PET-OMat-S (machine-learned potential) gives In4BP2Sb3 (C2) a frequency of the lowest Γ-point optical mode (negative values denote imaginary frequencies) of -29.84 cm-1.
r2SCAN meta-GGA gives CrIrBa2O6 (Fm-3m) a highest spin magnetic moment among all atomic sites of 2.640 μ_B.
MS0 gives Hf9Ta2NbO3 (P-3m1) (-2.25% uniaxial strain along [0001]) a DOS within ~0.4 eV of EF of 0.643 states/eV per atom.
HSE06 hybrid DFT predicts that tungsten oxydichloride (C2/m) has a DOS within ~0.2 eV of EF of 0.172 states/eV per atom.
HSE12s gives Pd2Nb (Immm) (pressure: 12 GPa) a calculated band-gap energy of 0.00 eV.
TM predicts that Ga2AlB2N5 (Imm2) (+5.4% shear strain between [010] and [001]) (remark: doubtful) has a directionally averaged hole effective mass (harmonic mean) of 0.820 m_e.
PBEsol+DMFT predicts that Y2Ta2Rh3 (R-3m) has a long-time d-shell moment in the paramagnet (maximum over sites) of 0.075 μ_B, a maximum equal-time d-shell moment of 1.256 μ_B and a quasiparticle mass enhancement of 1.036.
HSE06+BSE gives ZnHfN2 (I41/amd) a R at 589 nm of 26.28 % and a refractive index at 589 nm of 3.103.
SG4 gives InCuS (R-3m) a calculated band-gap energy of 0.00 eV.
DFT-LDA gives Ni7Re (P-6m2) a heat of formation of 0.01 eV per atom.
MS-B86bl predicts that Mg2CuAs2O8 (P-1) has a highest spin magnetic moment among all atomic sites of 0.675 μ_B.
r2SCAN+D3(BJ) gives C10H8N2S2 (P21/c) (at 1.5 GPa) (remark: doubtful: the cell isn't fully relaxed) a calculated smallest direct gap of 3.049 eV.
CHGNet 0.3.0+D3(BJ) (machine-learned potential) predicts that C5H10CdN4O4S2 (P212121) (pressure: 2 GPa) (remark: without LO-TO splitting) has a top zone-centre optical mode of 3305 cm-1.
DFT (PBEsol) gives gamma-zirconium monohydride ((001)-plane biaxial strain: +0.8%) a frequency of the lowest Γ-point optical mode (negative values denote imaginary frequencies) of 144.8 cm-1.
HSE06+D3 gives C4H4Cl2 (P-1) (pressure: 6 GPa) a calculated band-gap energy of 2.87 eV.
DFT (PBEsol) gives ordered Hg0.5Cd0.5Se0.5Te0.5 (P3m1) (uniaxial strain ε = +2.4% along [1-100]) a cell volume per atom of 31.7 Å^3/atom.
r2SCAN+D3(BJ) predicts that C2H6Hg (P21/c) has a crystal density of 4.004 g/cm³, an average distance from each atom to its closest neighbor of 1.203 Å, an a-axis lattice constant of 3.855 Å, a b lattice parameter of 7.545 Å, a conventional unit-cell parameter β of 117.2 ° and a mean Hg-site bond distance (CN = 2) of 2.104 Å.
optB88-vdW+SOC predicts that Nb3As2 (P4/m) has a DOS within ~0.4 eV of EF of 0.595 states/eV per atom.
WC gives AlCuFe (P4/nmm) (FM configuration) a highest spin magnetic moment among all atomic sites of 2.014 μ_B.
r2SCAN meta-GGA predicts that Mn2Ru2PdPt5Ni6 (Fmm2) has a magnetic moment per atom of 1.23 μB/atom.
DFT (PBEsol) predicts that scheelite-type potassium pertechnetate has a static k value of 5.8.
mBEEF gives MnWTi (I4mm) (+2% biaxial (110) strain at constant perpendicular cell length) (remark: doubtful: the reference from which the result counts may be unsound) a strain energy per atom of 16.81 meV atom⁻¹ and a mean in-plane stress σ∥ (positive = tensile) of 11.38 GPa.
PET-OMat-S (machine-learned potential) predicts that Al3In4Sb7 (R3m) (R3m ordered phase, 14% dissimilar pairs) has a total energy with respect to the R3m configuration with 29% unlike-atom pairs of 0.328 meV atom⁻¹.
r2SCAN meta-GGA gives Pd2Pt2Ca2P3 (I-4m2) an a-axis lattice constant of 4.112 Å, a unit cell dimension c of 19.01 Å, a crystal density of 8.018 g/cm³ and an average distance from each atom to its closest neighbor of 2.517 Å.
r2SCAN meta-GGA gives Fe3Co2 (P-3m1) (remark: doubtful: it includes the strain energy of another functional's geometry) a heat of formation of 0.15 eV per atom.
r2SCAN meta-GGA predicts that VHg (R-3m) (remark: not the ground state; doubtful: it relaxed to a cell whose proportions differ from the given one's by over 8%) has a cell volume per atom of 19.2 Å^3/atom.
DFT (PBEsol) gives Hf6CN5 (C2/m) (uniaxial strain ε = -1.6% along [010]) a cell volume per atom of 11.4 Å^3/atom.
SG4 predicts that Al2Cu3AgNi2 (R3m) has a DOS within ~0.2 eV of EF of 0.395 states/eV per atom.
HISS+SOC gives SrCaAsN (Cmcm) (on the lattice of SrCaAuN) a calculated band-gap energy of 0.00 eV.
PET-OMat-S (machine-learned potential) gives Ni3PdZr2HfSb4 (Pm) (+1.6% biaxial (001) strain at constant perpendicular cell length) a strain energy per atom of 6.553 meV atom⁻¹ and a mean in-plane stress σ∥ (positive = tensile) of 3.206 GPa.
DFT-LDA predicts that K2AuCuTe2 (C2/m) has a cell volume per atom of 31.2 Å^3/atom.
PET-OMat-S (machine-learned potential) predicts that NbTi (Pmm2) has a heat of formation of 0.05 eV per atom.